DFT results

| compound | system | method | remark | result |
|---|---|---|---|---|
| non-polar orthorhombic (Pbcn) HfO2 with Nb on 6.25% of the cation sites and N on 3.12% of the anion sites | stress-free, one quasi-random Hf30Nb2O62N2 cell | PBEsol | not checked against measurements | shortest edge of the pseudocubic cell 4.898 Å; middle edge of the pseudocubic cell 5.190 Å; longest edge of the pseudocubic cell 5.716 Å |
| zinc-blende GeSi | point defect Ru_Ge, ordered model, neutral, 1e20 defects/cm³ | r2SCAN + T-matrix and Boltzmann transport | this method missed its lab check; the real, disordered material conducts heat much less well | mean phonon-defect scattering rate from the force-constant change alone (0.5 THz) 0.0047 ns⁻¹; mean phonon-defect scattering rate from the force-constant change alone (1 THz) 0.069 ns⁻¹; mean phonon-defect scattering rate from the force-constant change alone (1.5 THz) 0.32 ns⁻¹; mean phonon-defect scattering rate from the force-constant change alone (2 THz) 1.1 ns⁻¹; mean phonon-defect scattering rate from the force-constant change alone (3 THz) 19 ns⁻¹; mean phonon-defect scattering rate from the force-constant change alone (4 THz) 29 ns⁻¹ |
| tetragonal (P4mm) KNbO3(001) sandwiched between SrO-terminated SrNbO3(001) electrodes under short-circuit conditions | 17 cation planes thick, ending in NbO2, cubic perovskite SrNbO3 strained to fit the film, abrupt single-domain model, planes counted from the interface that the polarization points away from | r2SCAN+rVV10 | not checked against measurements | mean cation Bader charge in cation plane 1 2.72 e; mean cation Bader charge in cation plane 2 0.83 e; mean cation Bader charge in cation plane 3 2.79 e; mean cation Bader charge in cation plane 4 0.83 e; mean cation Bader charge in cation plane 5 2.82 e; mean cation Bader charge in cation plane 6 0.83 e |
| aqueous cleavage of the Si-Si bond of SiH2(OH)-SiH2PH2 (a cluster model of phosphorus-doped silicon) by HF | 3 further explicit waters, etchant at 1 mol/L, associative path | ωB97M-V/C-PCM//B3LYP-D4 | this method missed its lab check | Gibbs energy of the reactant complex relative to the separated reactants (25 °C) 23.7 kJ/mol; Gibbs energy of the first transition state relative to the separated reactants (Si-F forms and H transfer, 25 °C) 65.0 kJ/mol; Gibbs energy of the intermediate relative to the separated reactants (adduct, 25 °C) 58.8 kJ/mol; Gibbs energy of the second transition state relative to the separated reactants (Si-Si breaks and 2 H transfers, 25 °C) 90.8 kJ/mol; Gibbs energy of the product complex relative to the separated reactants (25 °C) -96.9 kJ/mol |
| amorphous InGaZnO4 of low density (4.75 g/cm³) | O atom (neighbours Zn at 1.92 Å (which has 4 O), Zn at 1.94 Å (4 O), In at 2.04 Å (5 O)), defect-free, quenched sample 1, 1 eV broadening, energy scale calibrated to ZnO's measured peak | r2SCAN with a full core hole | such values missed their lab check; a learned potential made the glass | onset of the O K-edge absorption (where the cross-section reaches 0.25 Mb) 531.23 eV; centroid of the O K-edge absorption (over 528 to 548 eV) 538.55 eV; peak energy of the O K-edge absorption (1st of 3 peaks) 533.8 eV; peak energy of the O K-edge absorption (2nd of 3 peaks) 537.2 eV; peak energy of the O K-edge absorption (3rd of 3 peaks) 545.1 eV |
| decomposition of adsorbed CH3CH to adsorbed CH3C and adsorbed H on silicon-terminated TiSi(210) (indexed with b < c < a) | - | r2SCAN+rVV10//rev-vdW-DF2 | not checked against measurements | reaction energy (each species adsorbed separately) 0.39 eV |
| amorphous In-Ga-Zn oxide (In:Ga:Zn = 1:3:2) | Zn atom (bonded to 4 O; 2.55 Å from the defect) at interstitial H (charge +1; as a hydroxyl; nearest metals Zn at 2.2 Å, Zn at 2.4 Å, Ga at 2.4 Å, Zn at 2.5 Å and Zn at 2.5 Å) | r2SCAN | not checked against measurements; a learned potential made the glass; without the cell's charged background, about 0.2 eV higher per unit of positive charge; with the core hole its sign may differ | initial-state Zn 1s binding-energy shift (relative to its element's mean in the defect-free film) 0.32 eV; initial-state Zn 1s binding-energy shift (relative to the same atom without the defect) 0.43 eV |
| wurtzite AlN with In on 8.33% of the cation sites | (0001) film at -1% biaxial strain, one quasi-random Al44In4N48 cell | r2SCAN | not checked against measurements | lattice constant a 3.111 Å; lattice constant c 5.072 Å |
| surface reaction CH3CH(a) → CH3(a) + CH(a) over Si-terminated PtSi(011) (axes b < a < c) | - | optB88-vdW//rev-vdW-DF2 | not checked against measurements; the surface itself rearranges | reaction energy (each species adsorbed separately) -0.05 eV |
| dissociation of adsorbed Al(CH3)3 into adsorbed Al(CH3)2 and CH3 on mixed Al/Ni-terminated NiAl(110) precovered with 12.8 aluminum atoms per nm² | 0.94 nm² cell | optB88-vdW//rev-vdW-DF2 | the same calculation in rev-vdW-DF2 missed its lab check on clean surfaces' barriers; an adsorbed state may be short-lived; the surface itself rearranges; no saddle, as the path falls straight to the products; a reactant or product has no intact minimum | energy of the proposed path's top above the separately adsorbed products 0.11 eV |
| MeOH adsorbed on fluorinated wurtzite ZnO(10-10), with 11.9 F per nm² | coverage 0.75 per nm², intact | r2SCAN+rVV10 | the surface is metastable, as it has a lower form | shortest bond from adsorbate O to surface Zn 2.02 Å; shortest hydrogen bond (O-H···O, from the adsorbate's H to the acceptor) 1.61 Å; largest change in O-H bond length on adsorption 0.039 Å; largest change in C-O bond length on adsorption 0.020 Å; largest change in C-H bond length on adsorption -0.008 Å |
| acetylacetonate species Ir(C2H4)2(acac) adsorbed on the (111) face of iridium | acac: acetylacetonate | r2SCAN+rVV10//rev-vdW-DF2 | the same calculation in rev-vdW-DF2 missed its lab check | adsorption energy (negative if bound) -3.06 eV; formation energy (against Ir(s), CH4(g), H2O(g) and H2(g)) 8.57 eV |